Simulation summary

Formula  Space group  Functional  Result
Sr4Ag3Ga  Pmm2  DFT (r2SCAN)  reflectance (450 nm) 49 %; reflectance (550 nm) 59 %; reflectance (633 nm) 60 %; reflectance (650 nm) 60 %
silver(I) permanganate (AgMnO4)  P2_1/c  DFT (r2SCAN)  mean Bader charge (Ag) 0.99 e; mean Bader charge (Mn) 2.06 e; mean Bader charge (O) -0.76 e